Calculated properties

| compound | symmetry | case | method | remark | result |
|---|---|---|---|---|---|
| intermetallic CaPd<sub>4</sub>Al<sub>6</sub> | P-6m2, No. 187 | neutral Pd self-interstitial, 33-atom supercell, referenced to the pure elements | vdW-DF-cx | doubtful: it includes the strain energy of another functional's geometry | E<sub>form</sub> 0.37 eV |
| RhO2 | Pa-3 | - | TM | - | density of electronic states g(E) within roughly 0.4 eV on either side of the Fermi level 0.660 states/eV per atom |